Task: estimate the MACE-MPA-0 (machine-learned potential) result for Ba2SnGe (Amm2).
Answer: wavenumber of the lowest-lying optical phonon at the Brillouin zone centre (negative if imaginary) 55.32 cm^-1

Task: estimate the PET-OMAD-S (machine-learned potential) result for ScZr7 (#71).
Answer: wavenumber of the lowest-lying optical phonon at the Brillouin zone centre (negative if imaginary) 44.69 cm^-1